First-principles data

amorphous Al77Y23 oxide; r2SCAN with HSE06's shift (remark: a learned potential made the glass); calculated Tauc gap 5.771 eV; refractive index at 633 nm 1.739
glassy aluminum silicon scandium oxynitride (Al₀.₇₄Si₀.₂₁Sc₀.₀₅O₁.₂₉N₀.₂₁); r2SCAN with HSE06's shift (remark: a learned potential made the glass); calculated Tauc gap 5.634 eV; refractive index at 633 nm 1.731